Calculated properties

When BeAs2 (space group P21/c, no. 14) is calculated with HSE06+SOC, the undoped Seebeck coefficient along the best-conducting direction at 900 K is -28 μV/K, the Seebeck coefficient S of the undoped material at 900 K along the axis of second-highest conductivity is 332 μV/K and the Seebeck coefficient S of the undoped material at 900 K along the principal axis of lowest conductivity is -285 μV/K.